Simulation summary

amorphous InGaZnO4 of low density (5.24 g/cm³), O atom (bonded to 2 Ga and 1 Zn; 2.86 Å from the defect) at an O vacancy holding two H (charge 0; as two H on metals; the missing O was bonded to 2 In and 1 Ga; nearest metals Ga at 1.8 Å, In at 2.3 Å, In at 2.4 Å, Ga at 3.2 Å and Ga at 3.4 Å) | r2SCAN (remark: not checked against measurements; a learned potential made the glass; with the core hole its sign may differ) | initial-state O 1s core-level shift (CLS) from the mean O binding energy in the defect-free film: 0.14 eV | O 1s binding energy shift without final-state effects, relative to the same atom in the absence of the defect: 0.21 eV